When the Y(Al)–V(N) pair in 2H-aluminium nitride (in the q = +3 charge state) is calculated with DFT-r2SCAN, the mean QTAIM charge q(N) of 3 atoms 2.6 Å from the centre of the defect is -2.23 e, the mean QTAIM charge q(Al) of 2 atoms 2.8 Å from the centre of the defect is 2.30 e, the QTAIM charge of a single N atom 2.8 Å away from the defect centre is -2.39 e, the QTAIM charge of a single Al atom 3.0 Å away from the defect centre is 2.37 e, the mean QTAIM charge q(N) of 4 atoms 3.2 Å from the centre of the defect is -2.39 e and the mean QTAIM charge q(Al) of 2 atoms 3.3 Å from the centre of the defect is 2.40 e.
When an H atom (neighbours Ga at 1.54 Å (which has 4 O); nearest O at 2.47 and 2.50 Å) at interstitial H (charge -1; as H on metal; nearest metals Ga at 1.5 Å, Ga at 2.3 Å, Ga at 2.9 Å, Ga at 3.3 Å and In at 3.4 Å) in amorphous indium gallium oxide with an atomic In:Ga ratio of 1:5 is calculated with HSE06 on r²SCAN geometries (remark: such values missed their lab check, which had only other elements; a learned potential made the glass; usually not the lowest form at this charge), the ²H quadrupole coupling constant C_Q is 0.088 MHz and the quadrupole asymmetry parameter η is 0.12.